First-principles data

At the r2SCAN meta-GGA level, a (110)-oriented C4 Nb2 Ta1 Ti1 surface (P4mm, #99) (8.8 Å film) shows a N(E) within ~0.2 eV of E_F of 0.277 states/eV per atom.